Simulation summary

crystal	symmetry	system	functional	remark	result
MoReS<sub>2</sub>Se<sub>2</sub>	No. 187	uniaxial [1-100] strain of +1%	PBE+D3(BJ)	-	average transverse strain -0.220 %
sodium niobium oxide	No. 38	-3% strain along [010], no Poisson relaxation	DFT (PBEsol)	-	E(ε) − E(0) 9.497 meV atom⁻¹; uniaxial normal stress (compression negative) -8.559 GPa
ordered Cd<sub>0.25</sub>Zn<sub>0.75</sub>S	No. 156	(10-10) in-plane biaxial strain of +1.5%	DFT-LDA	-	E(ε) − E(0) 3.606 meV atom⁻¹; direction-averaged in-plane stress σ<sub>ip</sub> (positive for tension) 1.891 GPa
YFe<sub>6</sub>Al<sub>6</sub>	No. 71	-	DFT (PBE)	-	formation energy from the elements -0.4 eV/atom
ordered Cd<sub>0.5</sub>Zn<sub>0.5</sub>Te	No. 156	-	DFT (PBE)	doubtful	average high-frequency dielectric constant 9.122
Sr<sub>2</sub>ZrRuO<sub>6</sub>	No. 87	-	DFT-LDA	-	DOS spin polarization near E<sub>F</sub> -67.19 %; max. atomic spin moment m<sub>s</sub> 1.006 Bohr magnetons
TaNi<sub>3</sub>Cu<sub>3</sub>Ga	No. 47	external pressure of 12 GPa	DFT (PBE)	-	theoretical energy gap 0.0 eV
Li<sub>4</sub>Nb<sub>3</sub>Mn<sub>3</sub>Te<sub>2</sub>O<sub>16</sub>	No. 8	+2.4% strain along [010], no Poisson relaxation	PET-OMat-S (machine-learned potential)	not the ground state	E(ε) − E(0) 3.632 meV atom⁻¹; uniaxial normal stress (compression negative) 3.697 GPa
dimanganese phosphide	No. 189	-	DFT (PBEsol)	-	formation energy from the elements -0.6 eV/atom
Fe<sub>5</sub>Co<sub>4</sub>Pt	No. 123	-	r2SCAN meta-GGA	-	net magnetic moment μ 2.3 Bohr magnetons per atom
tetragonal LuYAl2O6	P4/mmm	-	DFT (PBE)	-	cell volume per atom 10 Å3/atom
ZnPb<sub>2</sub>SnO<sub>5</sub>	No. 156	(0001) in-plane biaxial strain of +0.8%	rev-vdW-DF2	-	E(ε) − E(0) 1.231 meV atom⁻¹; direction-averaged in-plane stress σ<sub>ip</sub> (positive for tension) 1.659 GPa